[PBE0-D3(BJ)] gas-phase reaction Nb(NtBu)I3 → Nb(NtBu)I2 + I (remark: not checked against measurements): bond strength as the dissociation enthalpy at T = 298 K = 306.5 kJ/mol, ΔS of reaction at T = 298 K and p = 1 bar = 166 J/(mol K)